Simulation summary

Formula  Symmetry  System  Functional  Remark  S (900 K, doping 1e+18 cm⁻³) [μV/K]  S (900 K, doping 1e+19 cm⁻³) [μV/K]  S (900 K, doping 1e+20 cm⁻³) [μV/K]  S (900 K, doping 1e+21 cm⁻³) [μV/K]
t-hafnia  -  n-type conduction  r2SCAN+SOC  -  -725  -527  -334  -174
Sr(PF6)F  P-1  holes  HSE06+SOC  -  780  582  383  186
Ca3TeSe2  P-3m1, #164  hole carriers  HSE06+SOC  -  571  374  189  72
LiNO3·3H2O  Cmcm, #63  hole carriers  HSE06+SOC  The holes are so heavy that they may hop rather than move in bands, which the calculation assumes  834  636  438  237
Ce(AsO4)F  Pnma, #62  n-type conduction  r2SCAN+SOC  The undoped crystal's own electrons and holes change the coefficient by 10 μV/K or more up to 10¹⁸ per cm³ at 900 K, and the second set's often at heavier doping and lower temperature too. Those values hang on the gap, and on giving electrons and holes the same relaxation time. r2SCAN usually makes a gap too narrow. HSE06 gives these bands a gap of 3.17 eV; The electrons are so heavy that they may hop rather than move in bands, which the calculation assumes  -690  -749  -554  -354
AuSeO3  P-1, #2  hole carriers  HSE06+SOC  -  766  567  369  171
Pt3In7  Im-3m  holes  HSE06+SOC  -  -3  -3  -3  -5
Rh8Zn5B4  Cmmm, #65  hole carriers  r2SCAN+SOC  The undoped crystal's own electrons and holes change the coefficient by 10 μV/K or more up to 10²¹ per cm³ at 300 K, up to 10²¹ at 600 K and up to 10²¹ at 900 K, and the second set's often at heavier doping and lower temperature too. Those values hang on the overlap, and on giving electrons and holes the same relaxation time. r2SCAN can close a real gap  9  9  9  7